Simulation summary

Q: What does r2SCAN give for a two-dimensional (2D) nanosheet of SnSb₂Te₄?
A: The calculated widest gap near the Fermi level is 0.769 eV and the calculated gap between filled and empty levels is 0.769 eV.

Q: What does PET-OMat-S (machine-learned potential) give for a N dopant on a C site (site 6 of 8) in HfSiC₂ (space group P1, #1) (1-in-16 replacement)?
A: The substitution energy is -2.4 eV.

Task: estimate the PBEsol result for a Pb dopant on a Ge site in a sheet of GeSe (1-in-16 replacement).
Answer: lattice constant a 3.964 Å, lattice constant b 4.113 Å, height between the outermost atoms 2.861 Å, mean distance from the doped site to its 3 nearest neighbours 2.854 Å and change in area per atom 1.404 %

Task: estimate the PET-MAD-S 1.6 (machine-learned potential) result for Ge substituting for As in CuPt-ordered Ga2AsSb (space group R3m) (1 in 7).
Answer: substitution energy 0.8 eV

Q: What does PBE give for ordered Sn₀.₂₅Si₀.₂₅Ge₀.₅(100) surface (space group C2/m, #12) (d_slab = 20.5 Å, hydrogen termination)?
A: The distance between the film's outermost nuclei other than H is 17.98 Å and the shortest distance between two atoms other than H is 2.417 Å.

Q: What does PBEsol give for a neutral Al vacancy (site 1 of 6) in Al6P5As (space group P3m1) (48-atom cell)?
A: The mean outward shift of the defect site's first shell of neighbours is -0.022 Å and the largest shift of a host atom is 0.101 Å.

Task: estimate the optB88-vdW result for 1T-SnSe₂ (space group P3̄m1, #164).
Answer: formation energy -0.4 eV/atom
Experimentally, SnSe2 (P-3m1) has a formation enthalpy of -124.7 kJ/mol, or -0.4308 eV/atom (298 K).

Task: estimate the PBE result for the (010) surface of GeSiO4 (space group P21212) (9.4 Å film).
Answer: electron affinity 4.4 eV

Task: estimate the HSE06@PBE result for the (100) surface of InGaAlAs3 (space group Imm2) (6.2 Å film).
Answer: ionization potential 5.3 eV

Q: What does PET-OMat-S (machine-learned potential) give for a Ge dopant on an Al site in AlCsO₂ (space group I4₁/amd, #141) ((001)-oriented, in-plane biaxial strain of -1%, 1 of 8 sites doped)?
A: The substitution energy is 4.3 eV.

Q: What does PBE+D3(BJ) give for a N dopant on an O site in Ge₂CO₂ (space group I4̄m2, #119) (at a (001) biaxial strain of -0.5% (ordered structure's axes), site fraction 1/10)?
A: The net spin moment of the cell is 1 μB.

Task: estimate the PBE result for a (110) film of CuInAl (about 9 Å thick, with Ga for the outermost In) (remark: doubtful).
Answer: density of states within about 0.2 eV of the Fermi level 0.501 states/eV per atom

Q: What does PBE give for ordered Hf₀.₇₅Zr₀.₂₅O₂ (space group P4̄2m, #111)?
A: The lattice constant a is 5.087 Å and the lattice constant c is 5.241 Å.

Q: What does PBE+D3(BJ) give for a sheet of BiSbTe3 (space group C2/m) (1 layer)?
A: The electron affinity is 4.3 eV.

Q: What does PBEsol give for the neutral O vacancy (6-fold site) in SnTiSr₂O₆ (space group I4/m, #87) (30-site supercell)?
A: The mean outward shift of the defect site's first shell of neighbours is -0.107 Å and the largest shift of a host atom is 0.332 Å.

Task: estimate the r2SCAN result for Ti₂N₂O (space group Cc, #9).
Answer: volume 10 Å³/atom